Calculated properties

[r²SCAN] amorphous mixed oxide of indium, gallium and zinc in the atomic proportions 1:3:6, O atom (neighbours Ga at 1.87 Å (which has 4 O), Ga at 1.88 Å (4 O), Zn at 2.00 Å (4 O); 3.69 Å from the defect) at interstitial H (charge -1; as H on metal; nearest metals Zn at 1.7 Å, Ga at 1.9 Å, Ga at 2.8 Å, In at 2.8 Å and Zn at 2.9 Å) (remark: not checked against measurements; a learned potential made the glass; usually not the lowest form at this charge; without the cell's charged background, about 0.2 eV higher per unit of positive charge; with the core hole its sign may differ): initial-state O 1s binding-energy shift (relative to its element's mean in the defect-free film) = -0.27 eV, initial-state O 1s binding-energy shift (relative to the same atom without the defect) = -0.34 eV
[r²SCAN] amorphous mixed oxide of indium, gallium and zinc in the atomic proportions 4:1:1, O atom (bonded to 3 In; 3.34 Å from the defect) at interstitial H (charge -1; as H on metal; nearest metals Zn at 1.7 Å, In at 1.9 Å, In at 3.1 Å, Zn at 3.2 Å and In at 3.2 Å) (remark: not checked against measurements; a learned potential made the glass; usually not the lowest form at this charge; without the cell's charged background, about 0.2 eV higher per unit of positive charge; with the core hole its sign may differ): initial-state O 1s binding-energy shift (relative to its element's mean in the defect-free film) = -0.05 eV, initial-state O 1s binding-energy shift (relative to the same atom without the defect) = 0.03 eV
[r²SCAN] amorphous In-Ga-Zn oxide (In:Ga:Zn = 1:1:4), O atom (bonded to 4 Zn; 3.16 Å from the defect) at interstitial H (charge +1; as a hydroxyl; nearest metals Zn at 2.4 Å, Zn at 2.4 Å, Zn at 2.5 Å, Zn at 2.7 Å and In at 2.7 Å) (remark: not checked against measurements; a learned potential made the glass; without the cell's charged background, about 0.2 eV higher per unit of positive charge; with the core hole its sign may differ): initial-state O 1s binding-energy shift (relative to its element's mean in the defect-free film) = 0.05 eV, initial-state O 1s binding-energy shift (relative to the same atom without the defect) = -0.03 eV
[r²SCAN] amorphous mixed oxide of indium, gallium and zinc in the atomic proportions 2:3:1, O atom (bonded to 2 In and 2 Ga; 2.64 Å from the defect) at an O vacancy holding two H (charge +2; as one H on metal and a hydroxyl; the missing O was bonded to 2 In and 2 Ga; nearest metals Ga at 1.9 Å, Ga at 2.4 Å, In at 2.5 Å, In at 3.0 Å and In at 3.4 Å) (remark: not checked against measurements; a learned potential made the glass; without the cell's charged background, about 0.2 eV higher per unit of positive charge; with the core hole its sign may differ): initial-state O 1s binding-energy shift (relative to its element's mean in the defect-free film) = 0.25 eV, initial-state O 1s binding-energy shift (relative to the same atom without the defect) = -0.06 eV
[r²SCAN] amorphous mixed oxide of indium, gallium and zinc in the atomic proportions 3:2:1, O atom (bonded to 2 Ga and 1 Zn; 3.82 Å from the defect) at interstitial H (charge -1; as H on metal; nearest metals Zn at 1.7 Å, Zn at 1.8 Å, Ga at 3.1 Å, Zn at 3.1 Å and Ga at 3.2 Å) (remark: not checked against measurements; a learned potential made the glass; usually not the lowest form at this charge; without the cell's charged background, about 0.2 eV higher per unit of positive charge; with the core hole its sign may differ): initial-state O 1s binding-energy shift (relative to its element's mean in the defect-free film) = 0.25 eV, initial-state O 1s binding-energy shift (relative to the same atom without the defect) = -0.07 eV
[r²SCAN] amorphous In-Ga oxide (In:Ga = 1:2), O atom (bonded to 2 In and 1 Ga; 2.43 Å from the defect) at an O vacancy holding one H (charge -1; as H on metal; the missing O was bonded to 2 In and 1 Ga; nearest metals In at 1.9 Å, In at 1.9 Å, Ga at 1.9 Å, In at 3.3 Å and Ga at 3.5 Å) (remark: not checked against measurements; a learned potential made the glass; metals trap two of the electrons, and in HSE06 such forms are almost never as stable as charge +1; without the cell's charged background, about 0.2 eV higher per unit of positive charge; with the core hole its sign may differ): initial-state O 1s binding-energy shift (relative to its element's mean in the defect-free film) = -0.12 eV, initial-state O 1s binding-energy shift (relative to the same atom without the defect) = 0.02 eV
[r²SCAN] amorphous In-Ga oxide (In:Ga = 1:5), O atom (bonded to 1 In and 2 Ga; 3.45 Å from the defect) at an O vacancy (charge 0; the missing O was bonded to 1 In and 2 Ga; nearest metals Ga at 1.6 Å, Ga at 2.1 Å, In at 2.2 Å, Ga at 3.0 Å and Ga at 3.3 Å) (remark: not checked against measurements; a learned potential made the glass; with the core hole its sign may differ): initial-state O 1s binding-energy shift (relative to its element's mean in the defect-free film) = -0.02 eV, initial-state O 1s binding-energy shift (relative to the same atom without the defect) = -0.23 eV
[r²SCAN] amorphous Ga-Zn-O with Ga:Zn = 1:5, O atom (bonded to 2 Ga and 1 Zn; 3.95 Å from the defect) at interstitial H (charge -1; as H on metal; nearest metals Zn at 1.6 Å, Zn at 1.7 Å, Zn at 2.8 Å, Zn at 3.1 Å and Zn at 3.2 Å) (remark: not checked against measurements; a learned potential made the glass; usually not the lowest form at this charge; includes a lasting rearrangement of the glass; without the cell's charged background, about 0.2 eV higher per unit of positive charge; with the core hole its sign may differ): initial-state O 1s binding-energy shift (relative to its element's mean in the defect-free film) = 0.13 eV, initial-state O 1s binding-energy shift (relative to the same atom without the defect) = 0.10 eV
[r²SCAN] amorphous In2O3, O atom (bonded to 4 In; 3.50 Å from the defect) (the lower in shift of 2 such) at an O vacancy (charge +2; the missing O was bonded to 3 In; nearest metals In at 2.2 Å, In at 2.3 Å, In at 2.4 Å, In at 3.1 Å and In at 3.2 Å) (remark: not checked against measurements; a learned potential made the glass; without the cell's charged background, about 0.2 eV higher per unit of positive charge; with the core hole its sign may differ): initial-state O 1s binding-energy shift (relative to its element's mean in the defect-free film) = 0.10 eV, initial-state O 1s binding-energy shift (relative to the same atom without the defect) = -0.03 eV
[r²SCAN] amorphous mixed oxide of indium, gallium and zinc in the atomic proportions 2:1:1, O atom (bonded to 1 In and 3 Zn; 3.09 Å from the defect) at an O vacancy (charge +2; the missing O was bonded to 2 In, 1 Ga and 1 Zn; nearest metals In at 2.1 Å, Ga at 2.4 Å, In at 2.7 Å, Zn at 2.7 Å and In at 3.5 Å) (remark: not checked against measurements; a learned potential made the glass; without the cell's charged background, about 0.2 eV higher per unit of positive charge; with the core hole its sign may differ): initial-state O 1s binding-energy shift (relative to its element's mean in the defect-free film) = 0.05 eV, initial-state O 1s binding-energy shift (relative to the same atom without the defect) = -0.14 eV
[r²SCAN] amorphous In-Ga-O with In:Ga = 3:1, O atom (bonded to 4 In; 3.34 Å from the defect) at an O vacancy (charge 0; the missing O was bonded to 4 In; nearest metals In at 1.5 Å, In at 2.2 Å, In at 2.2 Å, In at 2.5 Å and In at 3.7 Å) (remark: not checked against measurements; a learned potential made the glass; with the core hole its sign may differ): initial-state O 1s binding-energy shift (relative to its element's mean in the defect-free film) = 0.02 eV, initial-state O 1s binding-energy shift (relative to the same atom without the defect) = 0.13 eV
[r²SCAN] amorphous mixed oxide of indium, gallium and zinc in the atomic proportions 1:2:1, O atom (bonded to 1 In and 2 Ga; 2.96 Å from the defect) at an O vacancy (charge +2; the missing O was bonded to 1 In, 1 Ga and 1 Zn; nearest metals Zn at 2.4 Å, Ga at 2.8 Å, In at 2.9 Å, Ga at 3.1 Å and Ga at 3.2 Å) (remark: not checked against measurements; a learned potential made the glass; without the cell's charged background, about 0.2 eV higher per unit of positive charge; with the core hole its sign may differ): initial-state O 1s binding-energy shift (relative to its element's mean in the defect-free film) = 0.92 eV, initial-state O 1s binding-energy shift (relative to the same atom without the defect) = 0.35 eV
[r²SCAN] amorphous In-Zn-O with In:Zn = 1:2, O atom (bonded to 1 In and 3 Zn; 2.68 Å from the defect) at an O vacancy holding two H (charge +2; as one H on metal and a hydroxyl; the missing O was bonded to 1 In and 3 Zn; nearest metals Zn at 1.9 Å, Zn at 2.0 Å, In at 2.2 Å, Zn at 2.2 Å and Zn at 2.8 Å) (remark: not checked against measurements; a learned potential made the glass; without the cell's charged background, about 0.2 eV higher per unit of positive charge; with the core hole its sign may differ): initial-state O 1s binding-energy shift (relative to its element's mean in the defect-free film) = 0.71 eV, initial-state O 1s binding-energy shift (relative to the same atom without the defect) = 0.43 eV
[r²SCAN] amorphous In-Zn oxide (In:Zn = 1:3), O atom (bonded to 1 In and 3 Zn; 3.05 Å from the defect) at an O vacancy (charge 0; the missing O was bonded to 2 In and 1 Zn; nearest metals In at 2.0 Å, In at 2.1 Å, Zn at 2.6 Å, Zn at 2.8 Å and Zn at 3.4 Å) (remark: not checked against measurements; a learned potential made the glass; it may ionize in a larger cell; with the core hole its sign may differ): initial-state O 1s binding-energy shift (relative to its element's mean in the defect-free film) = 0.23 eV, initial-state O 1s binding-energy shift (relative to the same atom without the defect) = 0.00 eV
[r²SCAN] amorphous mixed oxide of indium, gallium and zinc in the atomic proportions 5:1:6, O atom (bonded to 2 In and 2 Zn; 2.45 Å from the defect) at interstitial H (charge +1; as a hydroxyl; nearest metals Zn at 2.5 Å, Zn at 2.5 Å, Zn at 2.5 Å, Zn at 2.6 Å and Zn at 2.8 Å) (remark: not checked against measurements; a learned potential made the glass; includes a lasting rearrangement of the glass; without the cell's charged background, about 0.2 eV higher per unit of positive charge; with the core hole its sign may differ): initial-state O 1s binding-energy shift (relative to its element's mean in the defect-free film) = -0.06 eV, initial-state O 1s binding-energy shift (relative to the same atom without the defect) = 0.02 eV
[r²SCAN] amorphous mixed oxide of indium, gallium and zinc in the atomic proportions 1:4:1, O atom (bonded to 1 In and 2 Ga; 3.44 Å from the defect) at interstitial H (charge -1; as a hydroxyl; nearest metals Ga at 2.4 Å, In at 2.7 Å, Ga at 3.0 Å, Ga at 3.3 Å and Ga at 3.4 Å) (remark: not checked against measurements; a learned potential made the glass; metals trap two of the electrons, and in HSE06 such forms are almost never as stable as charge +1; includes a lasting rearrangement of the glass; without the cell's charged background, about 0.2 eV higher per unit of positive charge; with the core hole its sign may differ): initial-state O 1s binding-energy shift (relative to its element's mean in the defect-free film) = 0.25 eV, initial-state O 1s binding-energy shift (relative to the same atom without the defect) = 0.12 eV